1. Nb₆PtGe in Pm3̄, no. 200, neutral Ge vacancy (V_Ge), simulation box of 32 atoms: rMS-RPBEl density of states within about 0.4 eV of the Fermi level 1.083 states/eV per atom
2. TaN in P-62m, Cr substituting for Ta (6-fold site), 16.7% Cr: DFT-HSE06 (remark: doubtful: the cells may differ in a second way, such as a distortion that only some of them made, so their differences needn't come from the stated change) net spin moment of the cell 1.601 μB, largest spin moment on one atom 2.233 μB
3. InAl₃P₃As in Pm, no. 6: PET-OMat-S (machine-learned potential) bulk modulus 72 GPa
4. Ag₅Cu₂ in C2/m, no. 12, neutral Ag self-interstitial (Agᵢ), supercell of 35 atoms, under copper-rich conditions: DFT-r2SCAN (remark: doubtful: a label or description may not fit the structure that was computed) defect formation energy 2.44 eV
5. Pt9Ag5Au in Cm: SOGGA (remark: doubtful: it includes the strain energy of another functional's geometry) energy of mixing from Pt3Au2 and Pt3Ag2 in the R-3m structure -4.745 meV/atom
6. CsRbScAgF₆ in R3, no. 146: DFT-HSE06 (remark: doubtful: the cell and its end members may not have kept one structure) energy of mixing from Rb2ScAgF6 and Cs2ScAgF6 in the R-3 structure 2.463 meV/atom
7. Ag₃VTe₄ in P4̄3m, no. 215: DFT-HSE06 energy of formation -0.26 eV/atom
8. NbVO₅ in P1̄, no. 2: DFT-r2SCAN hole mass (harmonic mean over directions) 2.704 m_e, energy of mixing from Nb2O5 and V2O5 in the C2/c structure 10.24 meV/atom
9. CaCo₂In₉ in P6/mmm, no. 191, Rh at the Co position (Rh_Co), 1-in-6 replacement: DFT-r2SCAN density of states within about 0.4 eV of the Fermi level 0.308 states/eV per atom
10. Fe3Sn in P63/mmc, Ru substituting for Sn, 1 in 6: DFT-PBEsol (remark: doubtful) density of states within about 0.4 eV of the Fermi level 0.954 states/eV per atom, spin polarisation near the Fermi level -9.00 %, net spin moment of the cell 35.56 μB, largest spin moment on one atom 2.158 μB
11. Ca₄PtAu in C2/c, no. 15, (001) slab, thickness t = 10.9 Å: DFT-r2SCAN work function 2.91 eV
12. Al₂AsSb in Cm, no. 8: DFT-r2SCAN density of states within about 0.4 eV of the Fermi level 0.274 states/eV per atom
13. CoNbGe₂ in P4/nmm, no. 129, (100) slab, thickness t = 9.2 Å: vdW-DF3-opt2 work function 4.69 eV
14. CoNi₂Ga₃ in P4/mmm, no. 123, (101) slab, thickness t = 10.7 Å: DFT-HSE06 work function 4.24 eV
15. Pt2AgSe4 in P2/m: DFT-r2SCAN lattice constant a 6.568 Å, lattice constant b 7.501 Å, lattice constant c 7.138 Å
16. LaScPd₆ in P4/mmm, no. 123, neutral antisite Sc on the Pd sublattice (Sc_Pd) (next to 8 Pd and 4 Sc), simulation box of 32 atoms: r²SCAN+SOC density of states within about 0.4 eV of the Fermi level 0.229 states/eV per atom